{"formula": "gas-phase dissociative ionization e⁻ + n-C3F7OCH3 → CF3CF2CF2OCH2 + H⁺ + 2 e⁻", "case": "parent molecule: heptafluoropropyl methyl ether", "xc": "B2GP-PLYP-D3(BJ)//ωB97X-D3(BJ)", "remark": "this method's mean absolute error is over its lab check's limit", "0 K thermochemical threshold energy [eV]": 17.78}
{"formula": "gas-phase dissociative ionization e⁻ + α-terpinene → C10H15 (SMILES C[C](C)C1=CC=C(C)CC1) + H⁺ + 2 e⁻", "case": "parent molecule: 1-isopropyl-4-methyl-1,3-cyclohexadiene", "xc": "CCSD(T)//ωB97X-D3(BJ)", "0 K thermochemical threshold energy [eV]": 16.96}
{"formula": "gas-phase dissociative electron attachment e⁻ + ZnMe(O2CH) → Zn(O2CH) + CH3⁻", "xc": "CCSD(T)//ωB97X-D3(BJ)", "remark": "not checked against measurements", "0 K thermochemical threshold energy [eV]": 3.17}
{"formula": "gas-phase ion-pair formation e⁻ + SiEtCl3 → SiEtCl2⁺ + Cl⁻ + e⁻", "xc": "CCSD(T)//ωB97X-D3(BJ)", "remark": "not checked against measurements", "0 K thermochemical threshold energy [eV]": 8.43}
{"formula": "gas-phase dissociative electron attachment e⁻ + Cu(OEt) → Cu + OEt⁻", "xc": "CCSD(T)//ωB97X-D3(BJ)", "remark": "not checked against measurements", "0 K thermochemical threshold energy [eV]": 1.07}
{"formula": "MoF⁺ + OH⁻ channel in the electron-impact ion-pair dissociation of gas-phase MoF(OH)", "xc": "ωB97M-V//ωB97X-D3(BJ)", "remark": "not checked against measurements", "0 K thermochemical threshold energy [eV]": 10.33}
{"formula": "gas-phase ion-pair formation e⁻ + SnMe3(OSiH3) → SnMe3⁺ + SiH3O⁻ + e⁻", "xc": "ωB97M-V//ωB97X-D3(BJ)", "remark": "not checked against measurements", "0 K thermochemical threshold energy [eV]": 7.50}
{"formula": "gas-phase dissociative ionization e⁻ + CF3C≡CH → CF2CCH + F⁺ + 2 e⁻", "case": "parent molecule: 3,3,3-trifluoropropyne", "xc": "ωB97M-V//ωB97X-D3(BJ)", "0 K thermochemical threshold energy [eV]": 22.39}
{"formula": "gas-phase dissociative electron attachment e⁻ + Sn(OMe) → Sn + OCH3⁻", "xc": "r2SCAN-D4//ωB97X-D3(BJ)", "remark": "not checked against measurements; an atom's spin-orbit lowering may be too small", "0 K thermochemical threshold energy [eV]": 1.66}
{"formula": "dissociative electron attachment to gas-phase CCl2BrI yielding Br⁻ and CCl2I", "xc": "CCSD(T)//ωB97X-D3(BJ)", "remark": "not checked against measurements", "0 K thermochemical threshold energy [eV]": -1.04}
{"formula": "electron-impact ion-pair formation from gas-phase Ru(CO)4 producing Ru(CO)3⁻ and CO⁺", "xc": "PBE0-D3(BJ)//ωB97X-D3(BJ)", "remark": "not checked against measurements", "0 K thermochemical threshold energy [eV]": 13.98}
{"formula": "dissociative electron attachment to gas-phase CrF2 yielding F⁻ and CrF", "xc": "ωB97M-V//ωB97X-D3(BJ)", "remark": "not checked against measurements", "0 K thermochemical threshold energy [eV]": 1.79}
{"formula": "ionizing collision of an electron with a free GaClI2 molecule producing GaI2 + Cl⁺ + 2e", "xc": "CCSD(T)//ωB97X-D3(BJ)", "remark": "not checked against measurements", "0 K thermochemical threshold energy [eV]": 16.90}
{"formula": "the gas-phase dissociative ionization e⁻ + RuF2Cl → RuF2 + Cl⁺ + 2 e⁻", "xc": "B2GP-PLYP-D3(BJ)//ωB97X-D3(BJ)", "remark": "not checked against measurements", "0 K thermochemical threshold energy [eV]": 15.27}
{"formula": "Nb⁺ + NH2⁻ ion-pair channel in electron collisions with gas-phase Nb(NH2)", "xc": "ωB97M-V//ωB97X-D3(BJ)", "remark": "not checked against measurements; an atom's spin-orbit lowering may be too small", "0 K thermochemical threshold energy [eV]": 9.75}
{"formula": "formation of the Nb(O)H2⁺/H⁻ ion pair (cation rearranged) in electron collisions with free Nb(O)H3 molecules", "xc": "r2SCAN-D4//ωB97X-D3(BJ)", "remark": "not checked against measurements; a ground state's spin is unsure", "0 K thermochemical threshold energy [eV]": 10.21}